First-principles data

Calculations on Sr2InTeO6 [P21/c] with r2SCAN meta-GGA yield a Te 5p orbital occupancy per atom of 1.5, a Te 5p-band center vs. EF (occupied states) of -7.72 eV, an O 2p orbital occupancy per atom of 5.0 and an O 2p-band center vs. EF (occupied states) of -4.70 eV.
Calculations on Li8PtO6 [R-3] with r2SCAN meta-GGA yield a Pt 5d orbital occupancy per atom of 7.7, a platinum 5d band centre (filled states only, valence band top at zero) of -3.60 eV, an O 2p orbital occupancy per atom of 5.3 and an oxygen 2p band centre (filled states only, valence band top at zero) of -2.75 eV.
With r2SCAN meta-GGA, we obtain for La2O2ICl [P4mm] an I 5p orbital occupancy per atom of 5.3, an iodine 5p band centre (filled states only, valence band top at zero) of -1.10 eV, a Cl 3p orbital occupancy per atom of 5.5 and a chlorine 3p band centre (filled states only, valence band top at zero) of -2.18 eV.
With r2SCAN+rVV10, we obtain for Ba2NiSbN [P4/mmm] a Sb 5p orbital occupancy per atom of 4.4, a Sb 5p-band center vs. EF (occupied states) of -1.77 eV, a N 2p orbital occupancy per atom of 4.4 and a N 2p-band center vs. EF (occupied states) of -3.71 eV.
With r2SCAN meta-GGA, we obtain for Y3Ni [Pnma] an Y 4d orbital occupancy per atom of 2.1, an Y 4d-band center vs. EF (occupied states) of -1.29 eV, a Ni 3d orbital occupancy per atom of 8.9 and a Ni 3d-band center vs. EF (occupied states) of -2.04 eV.
With r2SCAN+rVV10, we obtain for diytterbium triselenide (Yb2Se3) [Fddd] an Yb 5d orbital occupancy per atom of 1.9, an Yb 4f orbital occupancy per atom of 13.3, an Yb 4f-band center vs. EF (occupied states) of -1.45 eV, a Se 4p orbital occupancy per atom of 4.5 and a Se 4p-band center vs. EF (occupied states) of -1.76 eV.
With r2SCAN meta-GGA, we obtain for CaPt4Ga2Al [R-3m] a Pt 5d orbital occupancy per atom of 9.1, a Pt 5d-band center vs. EF (occupied states) of -3.65 eV, a Ga 4s orbital occupancy per atom of 1.2, a Ga 4s-band center vs. EF (occupied states) of -7.11 eV, a Ga 4p orbital occupancy per atom of 2.3 and a Ga 4p-band center vs. EF (occupied states) of -3.69 eV.
With r2SCAN meta-GGA, we obtain for Sr3Pd8Ag [R3m] a Pd 4d orbital occupancy per atom of 9.5, a Pd 4d-band center vs. EF (occupied states) of -2.50 eV, an Ag 4d orbital occupancy per atom of 9.9 and an Ag 4d-band center vs. EF (occupied states) of -4.35 eV.
Calculations on Pt3Sn2 [Cmcm] with r2SCAN meta-GGA yield a Pt 5d orbital occupancy per atom of 9.1, a Pt 5d-band center vs. EF (occupied states) of -3.51 eV, a Sn 5s orbital occupancy per atom of 1.4, a Sn 5s-band center vs. EF (occupied states) of -8.09 eV, a Sn 5p orbital occupancy per atom of 2.5 and a Sn 5p-band center vs. EF (occupied states) of -4.22 eV.
With r2SCAN meta-GGA, we obtain for MgIrIn2 [Cmcm] an Ir 5d orbital occupancy per atom of 8.4, an Ir 5d-band center vs. EF (occupied states) of -2.39 eV, an In 5s orbital occupancy per atom of 1.2, an In 5s-band center vs. EF (occupied states) of -5.94 eV, an In 5p orbital occupancy per atom of 2.3 and an In 5p-band center vs. EF (occupied states) of -3.49 eV.
With r2SCAN meta-GGA, we obtain for Mg11Rh2 [I-43m] a Rh 4d orbital occupancy per atom of 9.0 and a Rh 4d-band center vs. EF (occupied states) of -1.96 eV.
With r2SCAN meta-GGA, we obtain for SrAu4Sn6 [I-42m] an Au 5d orbital occupancy per atom of 9.6, an Au 5d-band center vs. EF (occupied states) of -5.06 eV, a Sn 5s orbital occupancy per atom of 1.7, a Sn 5s-band center vs. EF (occupied states) of -6.95 eV, a Sn 5p orbital occupancy per atom of 2.7 and a Sn 5p-band center vs. EF (occupied states) of -3.02 eV.